Simulation summary

| compound | symmetry | system | method | remark | result |
|---|---|---|---|---|---|
| zinc-blende AsGa | - | K_Ga center, charge -2, K relaxed off the site, no free-carrier scattering | HSE06 (partly with r2SCAN force constants) + T-matrix and Boltzmann transport | the same calculation in r2SCAN missed its lab check on dopants that give free carriers; the defect's scattering is probably a little low; from a small supercell, whose images affect the defect strongly; rough, as an atom is too loosely held to be harmonic | κ_ph (T = 300 K, n_def = 1 × 10¹⁷ cm⁻³) 45.9 W/m-K; phonon thermal conductivity at 300 K and a defect density of 1 × 10¹⁸ cm⁻³ 43.8 W/m-K; lattice thermal conductivity κ_l (300 K, 1e19 defects/cm³) 34.1 W/m-K; 300 K lattice thermal conductivity at a defect density of 1E20 cm-3 17.0 W/m-K; κ_L at 300 K with 1 × 10²¹ defects/cm³ 5.89 W/m-K |
| α-Al2O3 | #167 | Cl_O center, charge +1, no free-carrier scattering, 1e20 defects/cm³, averaged over directions | r2SCAN + T-matrix and Boltzmann transport | this method missed its lab check on dopants that give free carriers; the defect's scattering is probably a little low | κ_lat at 300 K with the defect modeled as a pure force-constant perturbation 35.0 W/m-K |